Crystal, Symmetry, Case, Functional, "Sommerfeld coefficient γ (r2SCAN, SOC-corrected where applicable) [mJ/(mol K²)]"
CoBe2, "P-62m, hexagonal", spin-orbit: if heavy, r2SCAN with the coupling to phonons, 3.21